formula & system & method & remark & shortest bond length Si-Co [Å] & longest bond length Si-Co [Å] & shortest bond length Si-Si [Å] & longest bond length Si-Si [Å] & bond length Si-C (to the adsorbate) [Å] \\
\hline
Si-terminated bare CoSi2(111) surface (outermost trilayer Si-Co-Si) & surface Si atom (bonded to 3 Co and 3 Si, and to C of the adsorbate; level with the adsorbate-free surface's top heavy atom) beside reacted ZnEt2 (split into C2H5Zn (on Co and Si) and C2H5 (on Si)), θ = 0.91 nm⁻² & r²SCAN+rVV10 & other products may be lower & 2.33 & 2.35 & 2.58 & 2.60 & 1.91 \\